[DFT (r2SCAN)] AlB2-type ytterbium disilicide: volume = 18 Å³/atom
[r2SCAN+U] triclinic MnV3Sb2(PO4)6 (P1): volume = 13 Å³/atom
[DFT (r2SCAN)] tetragonal Sc2IrZn (P4/mmm): volume = 17 Å³/atom
[DFT (r2SCAN)] tetragonal La3Ta2O2N5 (I4/mmm): volume = 14 Å³/atom
[DFT (r2SCAN)] Nb2Mn3Ni (R-3m): volume = 14 Å³/atom
[DFT (r2SCAN)] orthorhombic LaFe5Al7 (Imm2): volume = 15 Å³/atom
[DFT (r2SCAN)] orthorhombic LiBaAcO3 (Cmcm): volume = 18 Å³/atom
[r2SCAN+U] triclinic Ca3LaMn2Ir2O12 (P1): volume = 12 Å³/atom
[DFT (r2SCAN)] tetragonal NiCu2Au4 (I4/mmm): volume = 16 Å³/atom
[DFT (r2SCAN)] trigonal Cs2CaZnF6 (P-3m1): volume = 20 Å³/atom
[DFT (r2SCAN)] monoclinic Ca2Cu2Sn (C2/c): volume = 22 Å³/atom
[DFT (r2SCAN)] Ga7Sn6 (R-3m): volume = 23 Å³/atom